Simulation summary

formula; space group; case; method; remark; result
cubic CdSe(110) on top of tetragonal CuInS2(110); -; -; r2SCAN+rVV10; -; "work per unit area to separate the interface into two free surfaces 0.504 J/m2; minimum interfacial distance 2.62 Å; dipole potential step across the interface -0.143 eV"
rhombohedral RbDyO2(10-11)/cubic GaAs(110) heterojunction; -; -; r2SCAN+rVV10 with HSE06 band edges; 4f levels left out; "barrier height for holes going from RbDyO2 to GaAs -1.88 eV; barrier height for electrons going from GaAs to RbDyO2 1.85 eV"
cubic YAg(100) on top of cubic PbTiO3(100); -; -; r2SCAN+rVV10; this method failed a lab check: work of separation; work per unit area to separate the interface into two free surfaces 3.47 J/m2
CuSc2Se4; Fd-3m; -; r2SCAN; -; "mass density 4.84 g/cc; energy above the convex hull of competing phases 51 meV per atom; cohesive energy per atom 4.57 eV per atom; density of states at the Fermi level 0.38 per eV per atom"
cubic Au(111) on top of rhombohedral ZnGeO3(0001); -; -; r2SCAN+rVV10; this method failed a lab check: work of separation; work per unit area to separate the interface into two free surfaces 1.00 J/m2
triiron silicide (Fe3Si); Fm-3m; (110) slab; r2SCAN; -; γ_surf 2.13 J/m2
cubic VN(100) on top of monoclinic Y2GeO5(10-1); -; -; r2SCAN+rVV10; -; "minimum interfacial distance 1.98 Å; dipole potential step across the interface -0.300 eV"
hexagonal NiSb(0001) on top of orthorhombic RuGa2(001); -; -; r2SCAN+rVV10; -; "minimum interfacial distance 2.30 Å; dipole potential step across the interface -0.0167 eV"
cubic GaN(111)A on top of hexagonal ZnO(0001)B; -; -; r2SCAN+rVV10; -; "work per unit area to separate the interface into two free surfaces 4.55 J/m2; minimum interfacial distance 1.90 Å"
LaxY1−xScO3 (x = 0.5)/NaNbO3 heterojunction, coherently strained to (001)-oriented NaNbO3; -; -; a dielectric-dependent hybrid+SOC; this method failed a lab check: barrier for electrons; barrier height for electrons going from La0.5Y0.5ScO3 to NaNbO3 -3.19 eV
P4mm PbTiO3(100) on I41/amd ZrSiO4(100); -; -; r2SCAN+rVV10; -; "work per unit area to separate the interface into two free surfaces 1.29 J/m2; minimum interfacial distance 1.90 Å; dipole potential step across the interface -1.45 eV"
Rh(111) coating on CaMoO4(112) (scheelite structure); -; -; r2SCAN+rVV10 with HSE06 band edges; -; n-type Schottky barrier 1.00 eV
hexagonal LiO(0001) on top of trigonal SnS2(0001), lattice match 2; -; -; r2SCAN+rVV10; -; "work per unit area to separate the interface into two free surfaces 0.420 J/m2; minimum interfacial distance 2.44 Å; dipole potential step across the interface -1.98 eV"
Ag(001) on LiYF4(112) (scheelite structure); -; -; r2SCAN+rVV10 with HSE06 band edges; -; n-type Schottky barrier 3.80 eV
Pnma MoO3(100) on Pm-3m PbTiO3(110); -; -; r2SCAN+rVV10 with HSE06 band edges; -; "barrier height for holes going from MoO3 to PbTiO3 -2.84 eV; barrier height for electrons going from PbTiO3 to MoO3 -2.35 eV"
Fm-3m HoAs(100) on Fm-3m TaN(100); -; -; r2SCAN+rVV10; -; "work per unit area to separate the interface into two free surfaces 1.36 J/m2; minimum interfacial distance 2.36 Å; contact potential Vc 0.938 eV"
Au(111) coating on BeO(10−10) (wurtzite structure); -; -; r2SCAN+rVV10 with HSE06 band edges; -; n-type Schottky barrier 5.77 eV
hexagonal WC(10-10) on top of hexagonal Er(10-10), lattice match 2; -; -; r2SCAN+rVV10; -; "work per unit area to separate the interface into two free surfaces 4.09 J/m2; minimum interfacial distance 2.21 Å; contact potential Vc 1.95 eV"
Os3Ta gate electrode on amorphous Al2O3; -; -; r2SCAN with HSE06 band edges; "a learned potential made the glass; doubtful"; p-type Schottky barrier 3.89 eV
Co6GaSn; P4/mmm; (111) slab; r2SCAN; -; γ_surf 1.77 J/m2
InAs0.3125P0.6875/In0.625Al0.25Ga0.125As0.875P0.125 on InP(001); -; -; HSE06+SOC; -; "barrier height for electrons going from InAs0.3125P0.6875 to In0.625Al0.25Ga0.125As0.875P0.125 0.0988 eV; barrier height for holes going from InAs0.3125P0.6875 to In0.625Al0.25Ga0.125As0.875P0.125 -0.0607 eV; calculated bandgap of InAs0.3125P0.6875 1.02 eV; calculated bandgap of In0.625Al0.25Ga0.125As0.875P0.125 1.06 eV"
cubic Ni(100) on top of rhombohedral LiNbO3(11-20); -; -; r2SCAN+rVV10; this method failed a lab check: work of separation; work per unit area to separate the interface into two free surfaces 1.88 J/m2
GaN–amorphous Ta2Zr2O9 interface; -; -; r2SCAN with hybrid band edges; a learned potential made the glass; valence band offset (barrier for holes) 1.02 eV
cubic FeCo(110) on top of cubic HfRu(110); -; -; r2SCAN+rVV10; -; "work per unit area to separate the interface into two free surfaces 4.50 J/m2; minimum interfacial distance 2.57 Å; contact potential Vc 0.574 eV"